First-principles data

According to DD-PBE0 on HSE06 geometries, the Ca–Ta complex (CaZr–TaZr) in m-O2Zr (charge -2, spin 1/2, about C1 symmetry, nucleus: Ta with 7 O at 1.97 to 2.25 Å, part of the defect and with the most spin) (remark: transition-metal guests' couplings missed their lab check; the orbital term is left out, and may be large; the isotropic part lacks core polarization) has an axial ¹⁸¹Ta hyperfine coupling b (A∥ = a + 2b) of -66.2 MHz.
According to PBEsol on HSE06 geometries, the Sc–Ta complex (ScHf–TaHf) in monoclinic HfO2 in No. 14 (charge +1, spin 1/2, about C1 symmetry, nucleus: Ta with 7 O at 1.94 to 2.23 Å, part of the defect, 5.35 Å from the atom with the most spin) (remark: transition-metal guests' couplings missed their lab check; the isotropic part lacks core polarization) has an axial ¹⁸¹Ta hyperfine coupling b (A∥ = a + 2b) of 0.00 MHz.